HSE06 hybrid DFT run on Si dangling bond with three N back-bonds and added NH₂ near the Si₃N₄ interface on the polar faces of GaN, 1.0 Å from the N-face GaN (0001̄) interface (interface 2) into the amorphous Si₃N₄ (remark: one site in one model; the site was built around H, so may be tight; a lower structure may be missing; not checked against measurements) finished: passivation reaction energy (negative = exothermic) with N₂ and H₂ molecules as reservoirs, EF at mid-gap of GaN = -1.32 eV, passivation reaction energy (negative if exothermic) from NH₃, releasing 1/2 H₂, Fermi level at mid-gap of GaN = -0.20 eV
r2SCAN meta-GGA run on Ga dangling bond with three N back-bonds and added NH₂ near the SiO₂ interface on the polar faces of GaN, distance from interface 1 0.6 Å, within GaN, (0001) Ga-face in contact with SiO₂ (remark: one site in one model; the site was built around H, so may be tight; a lower structure may be missing; the passivant also bonds to other atoms; its depth differs with its charge; not checked against measurements) finished: passivation reaction energy (negative = exothermic) with N₂ and H₂ molecules as reservoirs, EF at mid-gap of GaN = -1.25 eV, passivation reaction energy (negative if exothermic) from NH₃, releasing 1/2 H₂, Fermi level at mid-gap of GaN = -0.26 eV